First-principles data

Task: estimate the r²SCAN result for Cs$_6$MgGe$_6$Si$_2$ (Fmm2, orthorhombic) (temperature: 300, carriers: electrons, doping: 19).
Answer: ratio of the best axis's peak power factor with electrons at 300 K by AMSET to the worst axis's at that doping 1.6, peak figure of merit with electrons at 300 K for an assumed lattice 0.17, electrons' deformation potential 1.6 eV, electronic permittivity, as AMSET was given it 5.9, static permittivity, as AMSET was given it 10.2 and polar phonon's effective energy 11 meV